an uncharged 180° domain wall in an SnS-type monolayer of PbGeS2 (Ge and S above, Pb and S below), started on a row with an upper metal, two walls per 10 cells / LDA (remark: not checked against measurements; the wall may be at a saddle, and functionals differ widely) / wall energy (negative if stripes are preferred): 43.82 meV/Å / wall width (from the steepest gradient between rows): 5.9 Å / peak polar displacement between the walls as a share of the uniform layer's: 1.12